First-principles data

- an O vacancy near the interface of amorphous Al2O3 on amorphous InGaZnO4, 0.7 Å into the amorphous InGaZnO4 from interface 2, at a site bonded to 1 Al + 1 Ga + 1 In: DFT (r2SCAN) (remark: one site in one model; shallow levels aren't counted; a lower structure may be missing) stable charge q between the valence and conduction band edges of a-InGaZnO4 2 e
- Ge on Ga's site near the interface of amorphous SiO2 on amorphous InGaZnO4 (model 2), 4.1 Å into the amorphous InGaZnO4 from interface 1: TASK (remark: one site in one model; shallow levels aren't counted) stable charge q between the valence and conduction band edges of a-InGaZnO4 1 e